Computed values

r²SCAN predicts that GdCoIrSi₂ in I4̄m2 has a theoretical density of 9.84 g/cm^3, a decomposition energy (negative if stable) of -1 meV per atom, a cohesion energy of 5.98 eV per atom and a density of states at the Fermi energy of 0.30 per eV per atom.

r²SCAN predicts that LiSr2ReN4 in P21/m has a theoretical density of 5.91 g/cm^3 and a cohesion energy of 5.01 eV per atom.

GGA-PBE predicts that TlCrS₂ in R3̄m has a theoretical density of 6.35 g/cm^3, a decomposition energy (negative if stable) of 39 meV per atom, a cohesion energy of 3.63 eV per atom and a density of states at the Fermi energy of 0.15 per eV per atom.

GGA-PBE predicts that LaPt₄Si₂ in P4₂/mnm has a theoretical density of 13.35 g/cm^3, a decomposition energy (negative if stable) of 72 meV per atom, a cohesion energy of 5.99 eV per atom and a density of states at the Fermi energy of 0.54 per eV per atom.